DFT results

h-boron nitride (P63/mmc, hexagonal), C(N)-C(B) associate, at the measured lattice, charge +1, spin 1/2, about C2v symmetry, nucleus: B with 3 N at 1.43 to 1.48 Å, 3.78 Å from the atom with the most spin, mean of 2 alike by hybrid DFT (HSE06) (remark: in a test radical the isotropic part was over 25% off the all-electron value) -> isotropic ¹¹B hyperfine coupling a -3.79 MHz, axial ¹¹B hyperfine coupling b (A∥ = a + 2b) 0.62 MHz